According to DFT (r2SCAN), tetragonal Ca2ZnGa4Al3 (space group P-4m2, no. 115) has a minimum Ga–Al interatomic distance of 2.48 Å, a minimum Zn–Ga interatomic distance of 2.60 Å and a minimum Ca–Ga interatomic distance of 3.25 Å.
According to DFT (r2SCAN), Ra (space group Im-3m) has a distance between nearest radium atoms of 4.55 Å.